Simulation summary

Hf2 Pt3 [I4/mmm]
functional: PBEsol
ΔEf: -1.09 eV atom⁻¹

Ni1 Si1 Zr4 [I422]
functional: PBEsol
lowest zone-center optical phonon frequency (negative if imaginary): 66.15 1/cm
basal-plane resistivity due to electron-phonon scattering at 300 K: 141.4 μΩ·cm
phonon-limited resistivity along the c axis at 300 K: 71.31 μΩ·cm
electron-phonon coupling constant λ: 0.906
average distance an electron travels between collisions at 300 K: 1.599 nm

In4NAs2Sb [I-4]
functional: LDA
ΔEf: -0.07 eV atom⁻¹

ordered Nb₂Te₀.₅Se₀.₅ [Imma]
functional: LDA
density of states N(E) averaged over approximately EF ± 0.4 eV: 0.615 states/eV per atom

Cd1 Fr2 H4 [I4/mmm]
functional: SOGGA
modulus of rigidity (Hill average): 11.46 GPa
E_VRH: 28.20 GPa
c11: 35.58 GPa
c12: 12.83 GPa
c13: 8.26 GPa

Cu1 Ga3 P2 Te2 [P-4m2], at the lattice parameters of CuGa₃P₂Se₂
functional: PBEsol
lowest zone-center optical phonon frequency (negative if imaginary): 22.02 1/cm

LiAlSi2O6 [C222]
functional: vdW-DF-cx
remark: doubtful: it includes the strain energy of another functional's geometry
ΔEf: -2.83 eV atom⁻¹
lab value: LiAlSi2O6 (α-spodumene, C2/c): formation enthalpy -3046 kJ/mol (298 K)

C2 Cs1 O2 [C2/m], +2.4% strain applied along the [010] axis
functional: PBEsol
static relative permittivity: 6.7